Calculated properties

## gaseous SiH3CH2CHCH2
PBE0-D3(BJ) results
dipole moment: 0.57 D
HOMO energy: -7.21 eV
calculated HOMO-LUMO gap: 7.03 eV
zero-point energy: 249.1 kJ/mol
standard entropy at 298 K: 323 J/(mol K)

## gaseous SiF4(NH3), name: amminetetrafluorosilicon
ωB97M-V without VV10//ωB97X-D3(BJ) results
dipole moment: 5.96 D

## gaseous [Cd(OtBu)2]2
PBE0-D3(BJ) results
dipole moment: 0.13 D
HOMO energy: -6.81 eV
calculated HOMO-LUMO gap: 5.61 eV
zero-point energy: 1314.4 kJ/mol
standard entropy at 298 K: 830 J/(mol K)
harmonic wavenumber of the strongest infrared band: 1226 cm-1

## gaseous Zr(C11H19O4)2(OtBu)2 (C11H19O4 has SMILES CC(C)(C)OC(=O)C=C([O-])OC(C)(C)C), from the crystal with space group P-1, 4 formula units per primitive cell, an ordered model of a disordered crystal
rev-vdW-DF2 results
dipole moment: 0.35 D
mean Zr-O bond length: 2.097 Å

## gaseous In2(CH2SiMe3)4(OSiMe3)2 (CH2SiMe3 has SMILES C[Si](C)(C)[CH2-]), from the crystal with space group P-1, 2 formula units per primitive cell
rev-vdW-DF2 results
dipole moment: 0.32 D
mean In-O bond length: 2.207 Å
mean In-C bond length: 2.174 Å

## gaseous Cu(hfac)2(SMe2), hfac: hexafluoroacetylacetonato
PBE0-D3(BJ) results
dipole moment: 2.80 D
HOMO energy: -7.11 eV
calculated HOMO-LUMO gap: 3.99 eV
zero-point energy: 557.9 kJ/mol
standard entropy at 298 K: 849 J/(mol K)
harmonic wavenumber of the strongest infrared band: 1240 cm-1

## an isolated pair of neutral Na and I atoms, lowest electronic state found, positive if the I end is positive
scalar-relativistic r²SCAN results
dipole moment (0.5 Å apart): -0.42 D
dipole moment (0.6 Å apart): 4.22 D
dipole moment (0.7 Å apart): 3.14 D
dipole moment (0.8 Å apart): 1.10 D
dipole moment (0.9 Å apart): -0.24 D
dipole moment (1 Å apart): -1.06 D

## gaseous Ga(OH)2, name: dihydroxogallium
ωB97M-V without VV10//ωB97X-D3(BJ) results
dipole moment: 3.07 D